At the HSEsol level, a S(Cl) center (site 1 of 2) in Rb2VF2Cl4 in #12 (substitution level 1/16) shows a calculated maximum gap around the Fermi energy of 2.483 eV, a calculated electronic gap between occupied and empty levels of 2.483 eV, a net spin magnetisation per cell of 3 μ_B and a highest spin magnetic moment among all atomic sites of 0.817 μ_B.

According to DD-RSH-CAM, Cs3As2Cl9 in #164 has a calculated maximum gap around the Fermi energy of 4.560 eV and a calculated electronic gap between occupied and empty levels of 4.560 eV.